orthorhombic Sc₇MoN₈ (#69), close pair
functional: DFT (r2SCAN)
shortest Mo···Mo pair distance d_min: 2.695 Å

Mg2HgZnSe4 (I-42m), (100) surface, 11.9 Å film
functional: hybrid DFT (HSE06)
E_vac − E_VBM: 6.10 eV

hexagonal Hf₃B₂Bi (#194), neutral native hafnium interstitial, 36-atom cell, from the pure elements
functional: DFT (r2SCAN)
E_form: 5.34 eV

CoCu3Al6 (P3m1)
functional: AM05
mean density of states in a window of roughly ±0.4 eV centred on EF: 0.208 states/eV per atom

orthorhombic Li₅NBr₂ (#71), (010) surface plane, 9.0 Å film
functional: DFT (PBEsol)
surface energy per unit area: 0.41 J m-2

monoclinic Ba₅SnS₆ (#12), (010) surface plane, 19.9 Å film
functional: DFT (r2SCAN)
surface energy per unit area: 0.62 J m-2

rhombohedral InCrO₃ (#148), neutral hydrogen interstitial, 40-atom cell
functional: SCAN+rVV10
calculated maximum gap around the Fermi energy: 1.030 eV
calculated HOMO-LUMO gap: 0.000 eV

rhombohedral RuNi₃Si₄ (#146), neutral nickel antisite on the silicon site (next to 5 Ni, 2 Ru and 6 Si), 32-atom cell
functional: DFT (PBEsol)
mean density of states in a window of roughly ±0.4 eV centred on EF: 0.321 states/eV per atom